Computed values

When Al$_3$BN$_4$ in No. 156 is calculated with DFT (PBE), the formation energy is -1.15 eV/atom.

We ran HSE06 hybrid DFT on MnNb2O6 in P42/mnm and found that its computed band gap is 1.82 eV.

We ran DFT (PBE) on Hf2MoNb2N5 in I4mm and found that its density of states within about 0.2 eV of the Fermi level is 0.409 states/eV per atom.

We ran LDA (VWN) on MoAsBr in P-6m2 and found that its density of states within about 0.2 eV of the Fermi level is 0.948 states/eV per atom.

We ran DFT (PBE) on a two-dimensional structure of ZrSnS$_4$ and found that its electron affinity is 6.29 eV.

We ran DFT (PBEsol) on Mn$_2$Cu$_3$ in No. 12 ((001)-plane biaxial strain: +1%) and found that its lattice constant a is 8.605 Å, its lattice constant b is 2.635 Å, its lattice constant c is 6.259 Å, its density is 8.296 g/cm³, its mean distance to the nearest neighbour is 2.528 Å and its shortest distance from Cu to its first shell of neighbours is 2.518 Å.

We ran PBE+D3(BJ) on WMo2ReS8 in P-6m2 and found that its formation energy is -0.85 eV/atom.

When Zn$_2$TiSnO$_6$ in No. 146 is calculated with DFT (PBE) (remark: doubtful), the hole mass (harmonic mean over directions) is 1.298 m_e.

When CdZn3Te4 in Pm is calculated with rSCAN (remark: doubtful: it includes the strain energy of another functional's geometry), the formation energy is -0.54 eV/atom.

We ran r2SCAN meta-GGA on LiBiHfZrO$_6$ in No. 82 (remark: doubtful: it includes the strain energy of another functional's geometry) and found that its formation energy is -2.82 eV/atom.

When hexagonal-diamond Ge is calculated with HSE06 hybrid DFT, the computed smallest direct gap is 0.287 eV.

We ran GFN1-xTB (tight binding) on In$_3$PAs$_2$ in No. 25 ((001)-plane biaxial strain: +1%) and found that its volume is 27.7 Å³/atom.

When ordered Hf$_{0.6}$Zr$_{0.2}$Ti$_{0.2}$N in No. 44 ((001)-plane biaxial strain: -0.75%) is calculated with r2SCAN meta-GGA, the density of states within about 0.2 eV of the Fermi level is 0.318 states/eV per atom, the energy relative to the unstrained cell is 2.287 meV/atom and the mean in-plane stress, positive in tension is -4.282 GPa.

When α-quartz SiO2 in P3221 (+3% uniaxial strain along [0001]) is calculated with GW (G0W0 from PBEsol), the computed band gap is 8.64 eV. In experiments on unstrained SiO2 (quartz, P3121), the band gap is 9.0 eV (approximate).

We ran PET-OMAD-S (machine-learned potential) on TaWMo6 in Pm (+0.5% biaxial strain in the (001) plane) and found that its energy relative to the unstrained cell is 0.827 meV/atom and its mean in-plane stress, positive in tension is 1.725 GPa.

When GeBiSbTe4 in #12 (-2.4% biaxial strain in the (001) plane) is calculated with MACE-MPA-0 (machine-learned potential), the volume is 30.7 Å³/atom.

We ran DFT (PBEsol) on Ba2Zr2Pd3O8 in I4/mmm and found that its density is 6.710 g/cm³, its mean distance to the nearest neighbour is 2.176 Å, its lattice constant a is 4.032 Å, its lattice constant c is 27.53 Å and its mean distance from the Pd site to its 4 nearest neighbours is 2.034 Å.

We ran DFT (PBE) on LaSnAlTiO$_6$ in No. 216 and found that its formation energy is -2.75 eV/atom.

We ran WC on osbornite (TiN) (-1% strain applied along the [001] axis) and found that its computed band gap is 0.00 eV. Experiment gives unstrained TiN (rock-salt (B1), Fm-3m) a band gap of 0 eV (a metal, no gap).

We ran PBE+D3 on In$_2$Ga$_3$AlN$_6$ in No. 156 and found that its electron effective mass is 0.10 m_e.

When ordered In$_{0.5}$Ga$_{0.5}$Se$_{0.5}$Te$_{0.5}$ in No. 8 is calculated with PET-OMat-S (machine-learned potential), the formation energy is -0.31 eV/atom.

We ran r2SCAN meta-GGA on HfW$_2$Ta$_3$N$_6$ in No. 25 and found that its computed band gap is 0.00 eV.

When eta2-AlCu in No. 12 (+0.8% strain applied along the [100] axis) is calculated with DFT-LDA, the density of states within about 0.2 eV of the Fermi level is 0.202 states/eV per atom.

We ran PET-OMAD-S (machine-learned potential) on TiMoH in Cm (-3% uniaxial strain along [001]) and found that its volume is 11.0 Å³/atom.

When Na11Li3Mn2O9 in P3 is calculated with PBE+U, the formation energy is -1.62 eV/atom.

When ordered Ge$_{0.75}$Sn$_{0.25}$ in No. 12 is calculated with DFT-LDA, the density of states within about 0.2 eV of the Fermi level is 0.059 states/eV per atom.

When sigma-Ni2P2O7 in P21/c (-1% biaxial strain in the (001) plane) is calculated with HSEsol (remark: not the ground state), the largest spin moment on one atom is 1.752 μB.

We ran r2SCAN meta-GGA on InGaAl2AsSb3 in Pm (+1% uniaxial strain along [010]) and found that its longest distance from As to its first shell of neighbours is 2.577 Å and its mean transverse strain is -0.238 %.

We ran MACE-MPA-0 (machine-learned potential) on TiRuO$_4$ in No. 14 ([001]–[010] shear strain: +3.38%) and found that its energy relative to the unstrained cell is 3.542 meV/atom and its shear stress is 3.325 GPa.

We ran GLLB-SC on TiSiO$_4$ in No. 65 ((001)-plane biaxial strain: -1.5%) and found that its computed band gap is 3.08 eV.

We ran SevenNet-l3i5 (machine-learned potential) on CrNiTe$_2$ in No. 164 and found that its bulk modulus is 74 GPa.

When Ta$_2$Nb$_2$CN$_3$ in No. 139 is calculated with r2SCAN meta-GGA, the lattice constant a is 4.421 Å, the lattice constant c is 8.869 Å, the density is 11.53 g/cm³, the mean distance to the nearest neighbour is 2.191 Å, the shortest distance from Ta to its first shell of neighbours is 2.211 Å and the longest distance from Ta to its first shell of neighbours is 2.217 Å.